Calculated properties

Crystal & Space group & Case & lab value & Theory & Remark & Result \\
\hline
CuSO4 & C2/c & - & - & r²SCAN & - & electron mass (at 3° from c) 12 m_e; electron mass (at 3° from the normal to the bc plane) 32 m_e; electron mass (along b) 39 m_e \\
SrNi2(AsO4)2·2H2O & C2/m & - & - & r2SCAN+U & - & hole mass (along b) 3.0 m_e; hole mass (along [101]) 5.7 m_e; hole mass (at 12° from [10−1]) 7.5 m_e \\
MgCsSbCl$_6$ & P312, no. 149 & - & - & r2SCAN+rVV10 & - & computed band gap 3.79 eV \\
BiSrSb & Cmcm, no. 63 & - & - & r2SCAN+rVV10 & - & electrons per atom (filled shells, Sb 5p) 3.9; band centre from the Fermi level (filled shells, Sb 5p) -2.76 eV \\
GaZn$_2$BaP & I4mm, no. 107 & - & - & r²SCAN & - & absorption of a small sphere in water (400 to 700 nm) 12 μm²/μm³; absorption of a small sphere in water (700 to 1350 nm) 5.3 μm²/μm³ \\
Ni$_2$Zr$_3$Ge$_4$ & C2/m, no. 12 & - & - & r²SCAN & - & states at the Fermi level per eV per atom of its element (Zr 4d) 0.86; states at the Fermi level per eV per atom of its element (Ni 3d) 0.50; states at the Fermi level per eV per atom of its element (Ge 4s) 0.013; states at the Fermi level per eV per atom of its element (Ge 4p) 0.13 \\
Mn$_6$VGe & P4/mmm, no. 123 & - & - & r²SCAN & - & states at the Fermi level 0.72 per eV per atom \\
Zn$_3$Zr$_5$Mg & P6$_3$/mcm, no. 193 & - & - & r²SCAN & - & states at the Fermi level 0.44 per eV per atom \\
Bi$_2$LaBa$_3$O$_9$ & P$\bar{3}$m1, no. 164 & - & - & r²SCAN & - & nearest neighbours (Bi–O) 2.09 Å; nearest neighbours (La–O) 2.33 Å; nearest neighbours (Ba–O) 3.05 Å \\
ZnIr$_4$Hf$_2$Sc & R$\bar{3}$m, no. 166 & - & - & r²SCAN & - & unscreened plasma energy of free electrons 4.25 eV; lowest plasmon 15.09 eV; sunlight absorbed by an opaque piece 46 %; daylight through a 10 nm film 36 %; width of hyperbolic range 0.00 eV; mean interband ε2 from 800 to 2500 nm 33 \\
Mo$_4$Sr$_3$BaO$_{12}$ & P4/nmm, no. 129 & - & - & r2SCAN+U & - & mean Bader charge (Ba) 1.58 e; mean Bader charge (Sr) 1.65 e; mean Bader charge (Mo) 2.32 e; mean Bader charge (O) -1.32 e \\
AgBF$_4$ & Pnma, no. 62 & - & - & r²SCAN & - & bulk modulus 42 GPa \\
Y3Au4Ga2 & C2/m & - & - & r²SCAN & - & electrons per atom (filled shells, Ga 4p) 2.6; band centre from the Fermi level (filled shells, Ga 4p) -2.74 eV \\
CuAu-ordered AlCuS$_2$ & - & - & AlCuS2 (chalcopyrite, I-42d): bulk modulus = 94 GPa & r²SCAN & - & bulk modulus 90 GPa \\
PuZn$_3$Rb$_2$F$_{12}$ & R$\bar{3}$m, no. 166 & - & - & r²SCAN & - & formation energy -3.03 eV per atom \\
Na2H2S & I4/mmm & - & - & r²SCAN & - & electrons per atom (filled shells, H 1s) 1.0; band centre from the valence band top (filled shells, H 1s) -6.50 eV; electrons per atom (filled shells, S 3p) 5.4; band centre from the valence band top (filled shells, S 3p) -0.46 eV \\
Ca8Pd2Ga & Cm & - & - & r²SCAN & - & resistivity times mean free path along worst axis 38.9 ×10⁻¹⁶ Ω m² \\
GaAgHf & P$\bar{6}$m2, no. 187 & - & - & r²SCAN & - & states at Fermi level with spin-orbit coupling 0.47 per eV per atom \\
EuNaP$_2$S$_6$ & P$\bar{1}$, no. 2 & - & - & r²SCAN & - & nearest neighbours (P–S) 2.01 Å; nearest neighbours (Na–S) 2.86 Å; nearest neighbours (Eu–S) 2.89 Å \\
NpLi$_7$S$_6$ & R3, no. 146 & - & - & r²SCAN & - & mean Bader basin volume (Li) 3.7 Å³; mean Bader basin volume (Np) 17.9 Å³; mean Bader basin volume (S) 35.8 Å³ \\
WCaO$_4$ & P2$_1$/c, no. 14 & - & - & r²SCAN & - & nearest neighbours (W–O) 1.84 Å; nearest neighbours (Ca–O) 2.27 Å \\
NpTh$_2$BaN$_5$ & Immm, no. 71 & 237Np Mössbauer parameters & - & r²SCAN & - & isomer shift against NpAl2 (Np) -39 mm/s \\
Ta3Fe2 & P4/mmm & - & - & r²SCAN & - & absorption of a small sphere in water (400 to 700 nm) 12 μm²/μm³; absorption of a small sphere in water (700 to 1350 nm) 4.6 μm²/μm³ \\
RhZn15 & P-6m2 & - & - & r²SCAN & metallic, and in good metals electrons carry most of the heat & bulk over shear modulus 2.16; longitudinal sound speed 4.63 km/s; transverse sound speed 2.48 km/s; mean sound speed 2.77 km/s; Debye temperature 343 K; minimum lattice thermal conductivity 0.92 W/(m K) \\